Simulation summary

Formula & Case & Theory & Remark & Result \\
\hline
protolytic cleavage of a ligand from Al(CH₃)₃ by CH₃CH(CH₃)OH yielding Al(CH₃CH(CH₃)O)(CH₃)₂ and CH₄ in the gas phase & - & PBE0-D3(BJ)//ωB97X-D3(BJ) & - & reaction enthalpy at 298 K -140.9 kJ/mol \\
an O vacancy holding one H in amorphous InGaZnO4 (cooled at 3 K/ps) & charge +1, with H bonded to Zn at 1.64 Å, In at 2.06 Å, and 2.71 Å from the nearest O & r²SCAN & a learned potential made the glass; this method's wavenumbers just missed their lab check & highest harmonic wavenumber of H 1432 cm-1; Bader charge of H -0.44 e \\
amorphous HfO₂ surface with an OH density of 6.7 nm⁻² & reaction O-H* + ZrCl4 → O-ZrCl3* + HCl, surface cell area 1.19 nm² & r2SCAN+rVV10 & one patch of a glass that a learned potential made & Bader charge of the reacting Zr atom at the transition state 2.52 e; Bader charge of the reacting Cl atom at the transition state -0.68 e \\
single Cu adatom at an Ge-substituted close-packed step of Cu(100), with every second edge atom replaced by Ge & - & GGA-PBEsol & the added element's arrangement is assumed & energy at the step's foot relative to the terrace -0.316 eV \\